DFT results

The (11-20) surface of wurtzite BP [P63mc] (6.3 Å film) was studied in PET-OMat-S (machine-learned potential), where its E_surf equals 1.67 J/m².
Within MACE-MPA-0 (machine-learned potential), the (110) TiRuO4 surface [I4_1md, #109] (t_film = 9.3 Å) is found to have an E_surf of 0.92 J/m².
Within MS2, the (010) surface of Zn2SnO4 (zinc orthostannate) [Pbam, #55] (t_film = 14.6 Å) (remark: doubtful: it includes the strain energy of another functional's geometry) is found to have an E_surf of 0.54 J/m².
The (010) surface of BaN2 [C2/c] (8.7 Å film) was studied in r²SCAN, where its E_surf equals 0.68 J/m².